formula & space group & functional & remark & energy of mixing from TaRu and NbRu in the P4/mmm structure [meV/atom] \\
\hline
ordered Ta0.75Nb0.25Ru & I4/mmm & r2SCAN meta-GGA & doubtful: the cell and its end members may not have kept one structure & 0.112 \\